Calculated properties

| formula | case | functional | remark | result |
|---|---|---|---|---|
| a-InGaZnO4 at a low density of 5.53 g/cm³ | Ga atom (bonded to 4 O; 2.42 Å from the defect) at interstitial H (charge +1; as a hydroxyl; nearest metals Zn at 2.3 Å, Ga at 2.4 Å, Zn at 2.8 Å, Zn at 2.9 Å and Zn at 3.1 Å) | r2SCAN meta-GGA | such values missed their lab check; a learned potential made the glass | NQCC C_Q for Ga-71 22.9 MHz; EFG asymmetry parameter η 0.67 |
| (0001) face of ruthenium with 25% of its hcp hollows filled by oxygen in a 2×2 superstructure | C atom (bonded to 2 H, C and S) of intact adsorbed HexSH, coverage 0.99 per nm² | PBEsol ΔSCF on r2SCAN+rVV10 geometries | its lab check passed, but had no case like this | C 1s XPS peak position on a Fermi-referenced binding-energy scale calibrated with one measured line 284.85 eV |